Computed values

| formula | symmetry | method | remark | hole effective mass m_h* harmonically averaged over directions [m₀] |
|---|---|---|---|---|
| TiRuO3 | P21/m | rev-vdW-DF2 | doubtful | 5.864 |
| MgCd₃Se₄ | No. 215 | LDA | - | 0.226 |
| Bi2O2BrI | P4mm | r²SCAN | - | 0.684 |
| SnPt₂Se₆ | No. 162 | rev-vdW-DF2 | doubtful: the gap is so narrow that the bands may be inverted | 0.357 |